First-principles data

1. In2NiGeO6 (No. 146), iron-for-germanium substitution, 1 of 4 replaced: r²SCAN+rVV10 net spin moment of the cell 12 μB, largest spin moment on one atom 3.738 μB
2. NiMnSc2O6(010) surface (No. 14), film thickness 5.3 Å: DFT-HSE06 (remark: not the ground state) surface energy 1.5 J/m2
3. AlCuNi2 (No. 166): DFT-r2SCAN lattice constant a 2.593 Å, lattice constant c 47.98 Å
4. NbCs2Br2I4 (No. 139), tantalum-for-niobium substitution, 1 of 4 replaced: DFT-r2SCAN lattice constant a 8.237 Å, lattice constant c 11.07 Å, mean distance from the doped site to its 6 nearest neighbours 2.709 Å, change in volume per atom 0.035 %